Computed values

CsLiSnBr4Cl2 (C2) / WC / lowest Γ-point phonon frequency excluding acoustic modes (imaginary reported as negative) 25.84 cm⁻¹
Be2HgZnSe4 (Cm), +5.4% shear strain between [100] and [010] / GGA-PBEsol / lowest Γ-point phonon frequency excluding acoustic modes (imaginary reported as negative) 27.79 cm⁻¹
VNbMoP3 (vanadium niobium molybdenum phosphide) (R3, rhombohedral), +1.6% equibiaxial strain in (0001), other strain components zero / SevenNet-0 (machine-learned potential) / lowest Γ-point phonon frequency excluding acoustic modes (imaginary reported as negative) 99.15 cm⁻¹
ScCd3AlO6 (R3m), at 12 GPa / GGA-PBEsol / lowest Γ-point phonon frequency excluding acoustic modes (imaginary reported as negative) -35.49 cm⁻¹